## CHCCCHCHC adsorbate on the Al/Ir-terminated IrAl(110) facet
rev-vdW-DF2 results
remark: this method missed its lab check
formation energy with CH$_{4}$(g) and H$_{2}$(g) as reference states: 7.98 eV

## CCHCH(O)CHCCC(ads) on Ru(10$\bar{1}$1)
r2SCAN+rVV10//rev-vdW-DF2 results
remark: the same calculation in rev-vdW-DF2 missed its lab check
formation energy relative to CH$_{4}$(g), H$_{2}$O(g) and H$_{2}$(g): 7.55 eV

## one Cl atom replacing one O atom in amorphous In-Ga-Zn oxide (In:Ga:Zn atomic ratio 3:1:1), oxygen position formerly bound to zinc at 1.96, 2.06 and 2.14 Å and indium at 2.08 Å, Fermi level at the bottom of the conduction band, relative to half a molecule each of Cl$_{2}$ and O$_{2}$
HSE06 results
remark: a learned potential made the glass; not checked against measurements; one site in one model; the ion has left its site, so it's more like an interstitial near a neutral vacancy
formation energy in charge state -1: 2.74 eV

## Ru(CH3C(O)CC(CH3)O)(acac)(CO)2 adsorbed on Ru/Si-terminated CsCl-type RuSi(110), acac: acetylacetonate
rev-vdW-DF2 results
remark: this method missed its lab check
formation energy (reference phases: Ru(s), CH$_{4}$(g), H$_{2}$O(g), H$_{2}$(g)): 12.92 eV

## SiH$_{3}$(ads) on Mo(321)
optB88-vdW//rev-vdW-DF2 results
remark: the same calculation in rev-vdW-DF2 missed its lab check
formation energy with SiH$_{4}$(g) and H$_{2}$(g) as reference states: -2.24 eV

## N_O defect in a-In-Ga-O (In/Ga = 2/1), at an O site with original bond lengths of 1.85 and 1.87 Å (Ga–O) and 2.30 Å (In–O), E$_{F}$ at the CBM, relative to ½N$_{2}$ and ½O$_{2}$
r2SCAN results
remark: a learned potential made the glass; not checked against measurements, and a related check on crystals missed; a single hole may be bound too weakly; one site in one model; may include the glass's own relaxation
formation energy in charge state 0: 4.50 eV

## CH$_{2}$NH$_{2}$(ads) on Cu(111)
rev-vdW-DF2 results
remark: this method missed its lab check
formation energy relative to CH$_{4}$(g), NH$_{3}$(g) and H$_{2}$(g): 1.34 eV

## SiI2N(C(CH3)(NCH3))(CH3) adsorbed on Si-terminated NiSi2(111)
rev-vdW-DF2 results
remark: this method missed its lab check
E$_{form}$ relative to CH$_{4}$, NH$_{3}$, SiH$_{4}$, HI and H$_{2}$ gases: 0.93 eV

## fluorine interstitial defect in a-In-Ga-O, In/Ga = 1/2, site occupied as fluoride at defect charge -1, F bound 1.95 Å from Ga and 2.13 Å from In, electron chemical potential at the CBM, ½F$_{2}$ reference state
HSE06 results
remark: a learned potential made the glass; not checked against measurements; one site in one model
formation energy in charge state -1: -2.90 eV

## atomic H coadsorbed with 7.8 preadsorbed CH$_{3}$ per nm² on Ir(111), lateral cell area: 1.03 nm²
r2SCAN+rVV10//rev-vdW-DF2 results
remark: the same calculation in rev-vdW-DF2 missed its lab check on clean surfaces
formation energy E$_{f}$ with respect to gaseous H$_{2}$: -0.40 eV
E$_{ads}$ − E$_{ads}$(clean surface), positive if weaker: 0.22 eV

## CH2CNHC adsorbed on Co(0001)
r2SCAN+rVV10//rev-vdW-DF2 results
remark: the same calculation in rev-vdW-DF2 missed its lab check
formation energy relative to CH$_{4}$(g), NH$_{3}$(g) and H$_{2}$(g): 5.01 eV

## N_O defect in a-Ga-Zn-O (Ga/Zn = 1/2), O site with Ga–O = 1.85 Å and Zn–O = 1.97, 2.02, 2.12 Å before defect formation, E$_{F}$ = E$_{CBM}$, chemical potentials from ½N$_{2}$ and ½O$_{2}$
HSE06 (relaxed in HSE06) results
remark: a learned potential made the glass; not checked against measurements, and a related check on crystals missed; one site in one model
formation energy in charge state +1: 6.35 eV
formation energy in charge state 0: 4.75 eV
formation energy in charge state -1: 4.00 eV

## one N atom replacing one O atom in amorphous In-Ga-Zn oxide (In:Ga:Zn atomic ratio 5:1:6), at an O site originally bonded to Zn at 1.97 Å, In at 2.05 Å, In at 2.12 Å, Zn at 2.33 Å, Fermi level at the conduction band minimum, against ½N2 and ½O2
HSE06 results
remark: a learned potential made the glass; not checked against measurements, and a related check on crystals missed; one site in one model
formation energy in charge state +1: 5.19 eV
formation energy in charge state -1: 3.91 eV

## Hf(NH)I$_{3}$ adsorbate on the Hf/N-terminated HfN(100) facet
r2SCAN+rVV10//rev-vdW-DF2 results
remark: the same calculation in rev-vdW-DF2 missed its lab check; the program warned about an electronic state
formation energy (reference phases: Hf(s), HI(g), NH$_{3}$(g), H$_{2}$(g)): -10.02 eV

## interstitial oxygen in low-density amorphous InGaZnO$_{4}$ (5.24 g/cm³), site forming a peroxide O–O dimer in charge state 0, first O bound to In (2.18, 2.21 Å), second to Ga (1.96 Å) and In (2.22 Å), Fermi energy at the conduction band edge, with respect to ½O$_{2}$
HSE06 results
remark: a learned potential made the glass; not checked against measurements, and a related check on crystals missed; one site in one model
formation energy in charge state 0: 0.68 eV
formation energy in charge state -2: -1.99 eV

## interstitial Cl in amorphous In-Ga-Zn oxide (In:Ga:Zn = 1:1:2), at a site where it rests at charge -1 as a chloride ion, with Cl bonded to Ga at 2.61 Å, In at 2.62 Å, In at 2.70 Å, Fermi level at the conduction band minimum, against ½Cl2
DD-PBE0 results
remark: a learned potential made the glass; not checked against measurements; one site in one model
formation energy in charge state -1: -1.42 eV